* In1 K1 Te2 in I4/mcm, no. 140: PBEsol hole mass (harmonic mean over directions) 0.628 m_e
* lithium metagermanate in Cmc2_1, no. 36, +1% (010) biaxial strain, out-of-plane dimension fixed: PBE+D3(BJ) (remark: doubtful) hole mass (harmonic mean over directions) 3.094 m_e
* rutile tin dioxide, (001) plane strained biaxially by -0.8%: revTPSS hole mass (harmonic mean over directions) 1.361 m_e, energy relative to the unstrained cell 1.613 meV/atom, mean in-plane stress, positive in tension -2.378 GPa
* Al1 Bi2 Fe1 O6 in R3, no. 146, (0001) plane strained biaxially by -0.75%: LDA (remark: doubtful) hole mass (harmonic mean over directions) 4.649 m_e
* Cs4BiTaCl12 in R-3m, -0.5% biaxial strain in the (0001) plane: PBE hole mass (harmonic mean over directions) 3.255 m_e, energy relative to the unstrained cell 0.063 meV/atom, mean in-plane stress, positive in tension -0.059 GPa
* As1 Ga2 In1 P2 in P3m1, no. 156: r2SCAN hole mass (harmonic mean over directions) 0.183 m_e
* ZrO2 in I41/amd, on the lattice of TiO2: PBEsol (remark: doubtful) hole mass (harmonic mean over directions) 0.925 m_e
* Al4PAs3 in Cm: AM05 hole mass (harmonic mean over directions) 0.248 m_e
* Ga1 In1 O6 Y2 in P-6m2, no. 187: LDA hole mass (harmonic mean over directions) 1.127 m_e
* Cl2 Cs1 Rb1 in P4/mmm, no. 123: PBE+D3(BJ) (remark: doubtful) hole mass (harmonic mean over directions) 1.706 m_e
* Cd2 Hf1 O6 Sn1 in I4/m, no. 87: PBE (remark: doubtful) hole mass (harmonic mean over directions) 2.824 m_e
* Pb6SSe5 in Cm: revTPSS hole mass (harmonic mean over directions) 0.282 m_e
* B2NP in P-6m2: rev-vdW-DF2 hole mass (harmonic mean over directions) 0.117 m_e
* Li2 Nb1 O6 Ta1 in C2, no. 5: PBE hole mass (harmonic mean over directions) 1.570 m_e
* LaBi2O4Cl in P4/mmm, +1.5% shear strain between [110] and [001]: PBEsol hole mass (harmonic mean over directions) 0.993 m_e, energy relative to the unstrained cell 0.115 meV/atom, shear stress 0.186 GPa
* hexagonal boron nitride, +1.5% strain along the [0001] axis, no transverse cell relaxation: non-SCC DFTB+LJ (tight binding) (remark: doubtful) hole mass (harmonic mean over directions) 0.956 m_e